{"formula": "a-InGaZnO4 (low density, 5.53 g/cc)", "case": "O atom (bonded to 2 In and 1 Ga; to 3 In without the defect; 2.16 Å from the defect) at an O vacancy (charge +2; the missing O was bonded to 1 In, 1 Ga and 1 Zn; nearest metals Ga at 1.8 Å, Zn at 1.8 Å, In at 2.2 Å, Zn at 2.8 Å and Zn at 3.3 Å)", "xc": "r²SCAN", "remark": "such values missed their lab check; a learned potential made the glass", "¹⁷O C_Q [MHz]": 6.83, "asymmetry η_Q of the quadrupole coupling tensor": 0.65}